Simulation summary

* nickel monosilicide in Pnma, free-standing 1.17 nm thick (010) film, 7 monolayers: r2SCAN relaxed interlayer spacing (layers 1 and 2 from the top) 1.566 Å, relaxed interlayer spacing (layers 2 and 3 from the top) 1.670 Å, relaxed interlayer spacing (layers 3 and 4 from the top) 1.651 Å
* β-silicon nitride in P6<sub>3</sub>/m, tantalum dopant on a silicon site, charge-state-specific ground-state geometry: r2SCAN (remark: not checked against measurements) lowest principal value of the elastic dipole (positive if it expands the crystal) (charge +1, Fermi level at the valence band top) 10.3 eV, middle principal value of the elastic dipole (positive if it expands the crystal) (charge +1, Fermi level at the valence band top) 16.0 eV, highest principal value of the elastic dipole (positive if it expands the crystal) (charge +1, Fermi level at the valence band top) 18.3 eV
* cleavage of the Al–N(CH<sub>3</sub>)<sub>2</sub> bond in adsorbed Al(N(CH<sub>3</sub>)<sub>2</sub>)F<sub>2</sub>, yielding AlF<sub>2</sub>* + N(CH<sub>3</sub>)<sub>2</sub>*, on Al/Ir-terminated IrAl(110): RPBE//rev-vdW-DF2 (remark: this method puts whole depositions too far uphill) reaction energy (each species adsorbed separately) 0.44 eV
* monoclinic ZrO2 in P21/c, Pt on Zr's site, in its lowest form at each charge: r2SCAN (remark: not checked against measurements) transition level above valence band (+1/0) 0.38 eV, pressure coefficient of the transition level's height above the valence band (+1/0) -1 meV/GPa, pressure coefficient of the transition level's depth below the conduction band (+1/0) 2 meV/GPa